Simulation summary

With PBE0-D3(BJ)//ωB97X-D3(BJ), we obtain for the gas-phase reaction RuO4 + SiH3OH → RuO3(OSiH3)(OH) (second reactant: a molecular model of a lone silanol, in its smallest model; surface modeled: silica) (remark: not checked against measurements; a species has a lower, rearranged form) a ΔH of reaction at 298 K of 89.1 kJ/mol.